Calculated properties

With rev-vdW-DF2, we obtain for the reaction cyclo[C(CHCH)CHCHCHCH]* → CHCHCHCHCCHCH* on Ni/Si-terminated NiSi(010) (axes b < a < c) a breaking C–C bond length in the transition state of 2.07 Å, an imaginary frequency of the transition state (magnitude, rigid slab) of 244 cm⁻¹, a q_Bader(ads) at the TS of -2.64 e and a zero-point energy correction to the forward activation energy of -0.07 eV.
Calculations on a substitutional silver impurity at the aluminum site in wurtzite aluminum nitride (charge +1, spin 3/2, about C3v symmetry, nucleus: Al with 4 N at 1.88 to 1.89 Å, 3.14 Å from the atom with the most spin, mean of 3 alike) with DD-PBE0 on HSE06 geometries yield a ²⁷Al quadrupolar coupling constant of 3.24 MHz and a net unpaired spin inside the atomic Voronoi polyhedron of 0.002 electrons.
Calculations on Pt migration by the interstitial mechanism in CaF2 [Fm-3m] (path: the lowest for long-range travel, charge 0) with DFT (PBEsol) (remark: not checked against measurements) yield a diffusion energy barrier of 0.74 eV.
Calculations on interfacial Ru replacing Ni in the CSL-matched NiAl(110)/AlN(000-1) interface with N-terminated wurtzite AlN (interfacial solute density of one atom per 0.93 nm², 8:11 surface cells in coincidence at 12.4°, AlN side strained by 3.7% and -2.7%) with DFT (r2SCAN) (remark: not checked against measurements; an idealized interface, with no sites tried inside the AlN; the conductor would break within itself first) yield a ΔEFS of a substitutional solute, bulk NiAl site to NiAl fracture surface (negative if bound) of -0.01 eV.
Calculations on the reaction C3H8(g) → CH(CH3)2* + H* (dissociative adsorption; CH(CH3)2 goes to the In atom and H to the N atom) at two top atoms that face each other across a trough (bare In and bare N) on unpassivated clean InN(10-10) surface (slab model with a 1.61 nm² lateral cell) with HSE06-D3(BJ)//r²SCAN+rVV10 (remark: not checked against measurements) yield a reactant adsorption energy (negative if bound) of -0.54 eV and a reaction energy relative to the separated reactants of -1.33 eV.
With DFT (r2SCAN), we obtain for lithium interstitial migration in niobium diboride (NbB2) [P6/mmm] a net Bader charge of the Li atom in the transition state of 0.74 e, a m_Li at the TS of 0 μB, a saddle-point relaxation volume of 10.2 Å3, a closest Li-B contact in the saddle-point configuration of 1.88 Å and a closest Li-Nb contact in the saddle-point configuration of 2.00 Å.
With PBEsol on r²SCAN geometries, we obtain for substitutional P on the Ta site in amorphous Cu50Ta50 (avg. over sites) (remark: not checked against measurements; a learned potential made the glass; some hops differ from the host atom's; only 1 site gave a value; sites were chosen for an easy hop of the host's atom) a binding energy of the solute–V_Ta pair at neighbouring sites (positive = bound) of -0.02 eV.
With PBEsol on HSE06 geometries, we obtain for a phosphorus vacancy neighboring a substitutional tin impurity at the indium site in ZB indium phosphide (charge +1, spin 1/2, about Cs symmetry, nucleus: In with 4 P at 2.55 to 2.57 Å, 7.22 Å from the atom with the most spin) (remark: this charge is never the stable one) a net unpaired spin inside the atomic Voronoi polyhedron of 0.008 electrons.
Calculations on a shorted capacitor of polar (Pca21) HfO2 (001) between Co-ended CoSi2(001) electrodes (8 cation planes thick, fluorite-type CoSi2 strained to fit the film, abrupt single-domain model, polarization counted from cubic fluorite, polarized from bottom to top, with one O moved from the film's outermost layer into the electrode at the bottom interface, one per 52 Å², neutral cell, planes counted from the interface that the polarization points away from) with r²SCAN+rVV10 (remark: not checked against measurements; the electrode is strained by up to 5.6%) yield an average cation Bader charge in cation layer 7 of 2.66 e and an average cation Bader charge in cation layer 8 of 2.40 e.
With HSE06-D3//r²SCAN+rVV10, we obtain for HfCp(NMe2)3 adsorbed on Ge(100)-(2×1), with one OH and one H on each dimer, and every OH on the same side of the row (coverage 0.78 per nm², reacted: HfC11H24N3 (with H from the surface, on O)) (remark: not checked against measurements; other products may be lower) an E_ads for reactive adsorption from the gas phase (negative if exothermic) of -2.32 eV.
Calculations on bilayer ZnCl2 on PtS2 (CdI2-type, parallel, AbC BcA) (stacking written from the bottom layer up, anion sites capitalized, lattice mismatch fully accommodated by strain) with rev-vdW-DF2 with spin-orbit coupling (remark: not checked against measurements) yield an E_VBM relative to the top-surface vacuum level, at k = Γ + 0.33(K − Γ) of -6.312 eV, a share of the VBM partial charge density in layer 1 from the bottom of 96 %, a share of the VBM partial charge density in layer 2 from the bottom of 4 %, a conduction band edge at a fraction 0.46 of the Γ→M path, referenced to the vacuum level above the slab of -4.645 eV, a CBM weight on layer 1 from the bottom of 99 % and a CBM weight on layer 2 from the bottom of 1 %.
With RPBE, we obtain for titanium volume diffusion in crystalline fcc rhodium (remark: the same calculation in r2SCAN missed its lab check) an Arrhenius activation energy for diffusion, including any point-defect formation term of 3.46 eV.
With DFT (r2SCAN), we obtain for a Ga atom (bonded to 5 O at 1.87 to 2.05 Å) in amorphous multicomponent oxide with In, Ga and Zn cations in a mole ratio of 1:2:1 (defect-free, melt-quenched sample 7) (remark: such values missed their lab check; a learned potential made the glass) a C_Q (e²qQ/h) of ⁷¹Ga of 9.2 MHz and a ηQ of 0.69.
Calculations on the Sn(OH)3-OIn(OH)2(H2O) cluster (model of an In-, Ga-, Zn- or Sn-based oxide such as IGZO or ITO) undergoing Sn-O bond cleavage by H3PO4 in aqueous solution (plus 3 explicit H2O, etchant conc. 1 M, route beginning with attachment of the incoming group to the metal) with ωB97M-V/C-PCM//B3LYP-D4 (remark: this method missed its lab check; the metal has fewer neighbors than in many solids, so may react far more easily than its film; the metal may hold too few waters; ωB97M-V's barriers on metals are below measured ones; forms with a further bridge, which can be much lower, were left out) yield a ΔG‡ at 25 °C (maximum rise in G from the reactants or any prior on- or off-path minimum) of 73.4 kJ mol⁻¹ and a lg(k/s⁻¹) per bond from Eyring theory at 25 °C and c(etchant) = 1 mol/L of -0.1.
With LAK on r²SCAN geometries, we obtain for Cl-doped wurtzite CdSe (P6₃mc) with Cl on 2.78% of the Se sites (4.9×10²⁰ cm⁻³) (periodically repeated neutral impurity, at the pure host's r2SCAN+rVV10 lattice constants, SOC not included) (remark: not checked against measurements) an electron–dopant scattering potential (rms matrix element × cell volume) for states 0.45 Å⁻¹ apart and 0.98 eV from the band edge of 83 eV Å³.
Calculations on an unsupported (101) nanosheet comprising 6 cationic layers of t-Hf0.5Zr0.5O2 (P42/nmc) (indexed on a 3.6 × 3.6 × 5.2 Å cell, Hf and Zr in alternate planes, with 2 H2O taken up on each face, doped with 2 Gd for Hf and 1 O vacancy per 45 Å² cell, dopants in the middle layers) with r²SCAN+rVV10 (remark: not checked against measurements; sensitive to the arrangement of H; its sign can depend on which middle layer the dopants took) yield a doping-induced change in the work function difference between faces (initially higher vacuum-level face minus initially lower) of 0.27 eV.
Calculations on a substitutional potassium impurity at the zirconium site in ordered Hf0.5Zr0.5O2 [P21] (alloy with an ordered atomic arrangement) with DFT (r2SCAN) (remark: this charge state isn't settled) yield a shortest K–O separation, defect charge +3 of 2.34 Å and a magnitude of the K displacement from its lattice site for defect charge +3 of 0.77 Å.
With RPBE on rescaled r²SCAN geometries, we obtain for F at a vacancy trap on the Ta sublattice of tantalum hemicarbide (Ta2C) [P-3m1] (F at a site neighboring 3 Ta) (remark: not checked against measurements) a ZPE-uncorrected E_bind(F_i–vacancy) with attraction taken as positive of 2.91 eV and an energy released when the vacancy captures an interstitial F atom (positive if exothermic, with r²SCAN zero-point correction) of 2.94 eV.
With ωB97M-V/SMD//B3LYP-D4, we obtain for the aqueous scission of the silicon–germanium bond in SiH(OH)2-GeH3 (a molecular model for SiGe) by HF in the presence of H3O⁺ (associative mechanism, 3 additional explicit waters, preformed etchant complex at 1 mol/L) (remark: this method missed its lab check; ωB97M-V's barriers for Ge and SiGe are far above those from measured etch rates) a Δ‡G at 25 °C (greatest increase from the reactants or any preceding local minimum) of 73.9 kJ mol⁻¹ and a log10 of the per-bond transition state theory rate in s⁻¹ at 25 °C with 1 M preformed etchant complex of -0.1.
With r²SCAN on r²SCAN+rVV10 geometries, we obtain for hexagonal 2H-WS2 (P63/mmc) with S sites 1% occupied by Sb (3.7×10²⁰ dopants/cm³) (neutral dopants periodically arranged in the layered bulk, cell fixed to the undoped r2SCAN+rVV10 one, spin-orbit interaction omitted) (remark: the same calculation in HSE06 missed its lab check) an optical effective mass of the undoped host at the same hole concentration in the rigid-band approximation of 0.712 m_e and a rigid-band unscreened plasma energy of the pristine host at equal hole density of 0.844 eV.
With hybrid DFT (HSE06), we obtain for a substitutional manganese impurity at the gallium site neighboring a substitutional calcium impurity at the gallium site in wurtzite gallium nitride (charge -1, spin 2, about Cs symmetry, nucleus: Ga with 4 N at 1.94 to 1.95 Å, 3.12 Å from the atom with the most spin, mean of 2 alike) (remark: the isotropic part lacks core polarization) a ⁶⁹Ga principal hyperfine coupling constant (smallest in magnitude) of 8.21 MHz, a ⁶⁹Ga A-tensor eigenvalue of intermediate magnitude of 8.47 MHz and a largest-magnitude principal value of the ⁶⁹Ga hyperfine tensor of 10.4 MHz.
Calculations on Mg substituting for Ir at the Σ5 (310)[001] symmetric tilt grain boundary in CsCl-type IrAl (most stable site, one solute atom per 0.85 nm²) with DFT (r2SCAN) yield a minimum Mg-Ir distance from the solute of 2.46 Å, a minimum Mg-Al distance from the solute of 2.69 Å, a Bader partial charge of the Mg impurity atom of 1.59 e and a volume of the Voronoi polyhedron around the Mg solute of 16.0 Å3.
Calculations on NiCl adsorbed on the Al-terminated Ni2Al3(10-11) surface with rev-vdW-DF2 (remark: this method missed its lab check) yield an E_form (ref. Ni(s), HCl(g), H2(g)) of -2.26 eV.
Calculations on one impact of a neutral 50 eV Ar atom on a-Si3N4 with F and NH (rearranged structure) (incident at 75° from the normal, on a line that passes 0.80 Å from H 0.7 Å above the top and 1.53 Å from N at the top, slab at 0 K) with r²SCAN molecular dynamics (remark: not checked against measurements; a longer run might end differently; one trajectory, not a mean; a learned potential made the glass) yield a N_broken, slab bonds still broken between remaining atoms after relaxing of 1 and a count of newly formed bonds among the remaining slab atoms after relaxation of 2.
With LAK ΔSCF on r²SCAN geometries, we obtain for an O atom (neighbours Ga at 1.96 Å (which has 5 O), Ga at 1.98 Å (5 O), In at 2.23 Å (5 O), In at 2.29 Å (5 O); 3.21 Å from the defect) at interstitial H (charge -1; as H on metal; nearest metals Ga at 1.8 Å, In at 2.1 Å, In at 2.4 Å, In at 3.3 Å and Ga at 3.5 Å) in amorphous indium gallium oxide with an atomic In:Ga ratio of 1:2 (remark: not checked against measurements; a learned potential made the glass; usually not the lowest form at this charge; includes a lasting rearrangement of the glass; without the cell's charged background, about 0.2 eV higher per unit of positive charge) an O 1s core-level binding energy shift relative to the O average in the defect-free film of -0.71 eV.
With binary-encounter-Bethe (BEB) theory on Hartree-Fock orbitals with an ωB97M-V threshold, we obtain for gaseous ZrCl3(dmae) (name: trichloro(2-dimethylaminoethoxo)zirconium) (remark: not checked against measurements) an electron-impact TICS at 12 eV of 0.230 Å², an electron-impact TICS at 15 eV of 2.47 Å², an electron-impact TICS at 20 eV of 8.00 Å², an electron-impact TICS at 30 eV of 16.3 Å², an electron-impact TICS at 50 eV of 23.6 Å² and an electron-impact TICS at 70 eV of 25.4 Å².
Calculations on the reaction Zn(C2H5)2(g) → ZnC2H5* + C2H5* (dissociative adsorption; ZnC2H5 goes to the Sb atom and C2H5 to the Al atom) at two bonded surface atoms (bare Al and bare Sb) on clean AlSb(110) (1.61 nm² cell) with r²SCAN+rVV10 yield a ZPE correction to the adsorption energy of the unreacted adsorbed state of -0.01 eV and a ZPE contribution to the overall reaction energy, from the separated reactants to the product of 0.01 eV.
Calculations on the band of the antisymmetric C-H stretch of CH3 bonded to Si (4 modes per cell) at the reacting site after the step O-H* + SiMe3(NEt2) → O-SiMe2(NEt2)* + CH4 on α-cristobalite SiO2(101) surface with 4.9 single silanol groups per nm² (computational cell 1.6 nm² in area) with rev-vdW-DF2 (remark: not checked against measurements; the product may have lower forms) yield an IIR per cell (E ⊥ surface) of 12 km/mol.
Calculations on the reactant-side complex (gas-phase protolysis, In(OH)Cl2 + H2O → In(OH)2Cl + HCl) (calculated as a singlet) with ωB97X-D3(BJ) yield a S − S(separated reactants) at 298 K and 1 bar of -132.7 J/(mol K) and a Hirshfeld group charge Q of the atoms originating from the first reactant of -0.20 e.
With DD-r²SCAN, we obtain for a zirconium vacancy neighboring a substitutional tantalum impurity at the zirconium site in baddeleyite (zirconia) (most stable geometry for each charge state) (remark: not checked against measurements) a ΔV_rel (q = -3, EF = EV) of 4.2 Å3, a defect relaxation volume in charge state -3 at EF = E_CBM of 3.3 Å3, a sensitivity of the defect formation energy to biaxial tensile strain in the (001) plane, charge state -3, electron chemical potential at the VBM of -152 meV/% and a strain derivative of the defect formation energy under uniaxial tension along [100], charge state -3, Fermi level at the VBM of -140 meV/%.
With transition-state theory with Eckart tunneling on PBE0-D3(BJ)//ωB97X-D3(BJ), we obtain for the gas-phase protolysis Rh(EtCp)(CO)2 + PH3 → Rh(PH2)(CO)2 + EtCpH (EtCpH: 1-ethylcyclopentadiene) (remark: the same calculation in ωB97M-V missed its lab check on rates) a log₁₀[k∞(100 °C)/(cm³ molec⁻¹ s⁻¹)] of -25.9, a log₁₀[k∞(200 °C)/(cm³ molec⁻¹ s⁻¹)] of -22.1, a log₁₀[k∞(300 °C)/(cm³ molec⁻¹ s⁻¹)] of -20.4 and a log₁₀[k∞(400 °C)/(cm³ molec⁻¹ s⁻¹)] of -19.3.
Calculations on CHCHCHCHCCH(ads) → CHCCHCHCCH(ads) + H(ads) on the W(110) surface with harmonic transition-state theory on r²SCAN+rVV10//rev-vdW-DF2 (remark: the same calculation in rev-vdW-DF2 missed its lab check on barriers) yield a log10(k1/s⁻¹), forward step, T = 200 °C of 8.9, a log10(k1/s⁻¹), forward step, T = 300 °C of 9.7, a log10(k1/s⁻¹), forward step, T = 400 °C of 10.2 and a log10(k_rev/s⁻¹) at 300 °C, per site at unit coverages of -2.0.